RbI (rubidium iodide) (P6₃/mmc) / r2SCAN meta-GGA / mass density: 3.471 g cm⁻³ / mean nearest-neighbour distance: 3.708 angstrom / unit-cell parameter a: 5.109 angstrom / c: 8.990 angstrom / shortest interatomic distance involving Rb: 3.708 angstrom [expt.: RbI (cubic, Fm-3m): density = 3.55 g/cm³ (298 K)]